clean wurtzite ZnO(10-10) surface, etch step COF2(g) → COF (on 1 O and 1 Zn) + F (on 2 Zn) (COF2 breaking its C-F bond), 1.34 nm² slab model by r²SCAN+rVV10 => zero-point vibrational energy (ZPVE) contribution to the reaction energy from isolated reactants to product 0.03 eV
H-containing amorphous SiBCN (8 at.% H, simulated as Si28B24N54C8H10), reaction Si-N + H2 → Si-H + H-N of one molecule with one Si-N bond, at one representative 1.75 Å Si–N bond, attacked Si coordinated by 4 N, leaving N by 1 B and 2 Si at 109° and 129° to that bond by r²SCAN+rVV10 (remark: the glass is a bond-switching model; other bonds change too; this glass's gap and easiest reactions may be those of defects; the attacked bond doesn't fully break) => reaction-energy zero-point correction ΔZPE (free gas and pristine glass as reference) 0.37 eV